Computed values

crystal, space group, functional, shear modulus [GPa], Young's modulus [GPa], Poisson ratio, density [g/cm³], hydrostatic bulk modulus [GPa], universal anisotropy index, experiment
tetragonal ScTiCu4Ga2, P4/mmm, r²SCAN, 53.5, 142, 0.32, 7.32, 134, 2.4, -
TaV2MoO6, R3, r²SCAN+U, 79.9, 209, 0.31, 6.98, 183, 0.85, -
monoclinic AgAs2, P2_1/c, r²SCAN, 22.4, 59.3, 0.32, 6.24, 55.4, 1.1, -
cubic Laves phase HfW2, -, r²SCAN, 103, 268, 0.31, 16.6, 232, 0.08, density 17.03 g/cm³ (Cu2Mg type)
MgZr3C, Cmcm, r²SCAN, 57.7, 145, 0.26, 5.30, 97.6, 0.59, -
monoclinic AsP, C2/m, r²SCAN+rVV10, 35.3, 84.7, 0.20, 4.58, 30.7, 6.1, -
tetragonal Ti2PtCu, P4/mmm, r²SCAN, 59.3, 159, 0.34, 9.94, 162, 1.2, -
monoclinic Ca2PtGa, P2_1/m, r²SCAN, 18.9, 50.3, 0.33, 5.75, 49.2, 0.29, -
cubic TiNbVSn, F-43m, r²SCAN, 59.9, 157, 0.31, 7.44, 135, 0.78, -
monoclinic Na2Fe(SO4)2·4H2O, P2_1/c, r²SCAN+U, 20.8, 52.7, 0.26, 2.44, 36.9, 0.23, -
C2H8CaO6P2, C2/c, r²SCAN+rVV10, 12.7, 31.7, 0.25, 2.01, 17.8, 1.8, -
tetragonal Ca4Pd3Ag, P4/mmm, r²SCAN, 25.1, 65.5, 0.30, 5.46, 55.6, 0.00, -
monoclinic diyttrium trichloride (Y2Cl3), C2/m, r²SCAN+rVV10, 22.4, 55.8, 0.24, 3.69, 34.6, 0.60, -
trigonal Y2HfN3, P-3m1, r²SCAN, 151, 363, 0.20, 8.22, 205, 0.03, -
AuIn5Te8, P-42m, r²SCAN+rVV10, 15.1, 38.9, 0.29, 6.14, 30.5, 0.98, -
TiRh5Ga2, I4/mmm, r²SCAN, 107, 279, 0.30, 10.6, 230, 0.69, -